DFT results

r2SCAN run on amorphous Ru46W28N26, without spin, neighbours within 0.45 Å of the summed covalent radii (remark: a learned potential made the glass) finished: mean number of ruthenium atoms coordinating each tungsten atom = 7.18, average first-shell coordination of W by W = 4.00